DFT results

N12 predicts that Be2CdMgTe4 [P3m1] has an elastic constant C33 of 99.25 GPa, an elastic constant C44 of 12.38 GPa, a Poisson's ratio from the Hill-averaged bulk and shear moduli of 0.305, a v_L (polycrystal) of 3.623 km/s, an aggregate shear-wave velocity V_S of 1.918 km/s and a Debye temperature from elastic constants of 211.1 K.
DFT-r2SCAN gives SnIn2Se [Amm2] a V/N of 33.8 Å³ per atom.